Formula & Symmetry & Functional & Bulk modulus K [GPa] \\
\hline
orthorhombic TiRb$_2$Sb$_2$ & #72 & DFT-PBEsol & 17 \\
orthorhombic SnHfO$_4$ & #65 & DFT-HSE06 & 218 \\